{"formula": "IrBiSr2O6", "sg": "#148", "xc": "PBEsol+U", "remark": "without LO-TO splitting", "highest phonon wavenumber at q = 0 (without LO–TO splitting) [cm^-1]": 642}
{"formula": "AlB2-type titanium diboride", "xc": "r²SCAN with spin–orbit coupling", "remark": "The undoped crystal's own electrons and holes change the coefficient by 10 μV/K or more up to 10²¹ per cm³ at 300 K, up to 10²¹ at 600 K and up to 10²¹ at 900 K, and the second set's often at heavier doping and lower temperature too. Those values, of which some even have their sign reversed, hang on the overlap, and on giving electrons and holes the same relaxation time. r2SCAN can close a real gap", "thermoelectric power of the undoped crystal at 300 K [uV/K]": -18, "thermoelectric power of the undoped crystal at 600 K [uV/K]": -35, "thermoelectric power of the undoped crystal at 900 K [uV/K]": -46}
{"formula": "Al4CON2", "sg": "#121", "xc": "r²SCAN", "Al root mean square displacement (1D RMSD) at 298 K [Å]": 0.059, "C root mean square displacement (1D RMSD) at 298 K [Å]": 0.063, "O root mean square displacement (1D RMSD) at 298 K [Å]": 0.064, "N root mean square displacement (1D RMSD) at 298 K [Å]": 0.061}
{"formula": "β-Ga2Se3", "sg": "Cc", "case": "holes", "xc": "r²SCAN with spin–orbit coupling", "600 K Seebeck coefficient when doped to 1e+18 carriers per cubic centimeter [uV/K]": 630, "600 K Seebeck coefficient when doped to 1e+19 carriers per cubic centimeter [uV/K]": 433, "600 K Seebeck coefficient when doped to 1e+20 carriers per cubic centimeter [uV/K]": 246, "600 K Seebeck coefficient when doped to 1e+21 carriers per cubic centimeter [uV/K]": 96}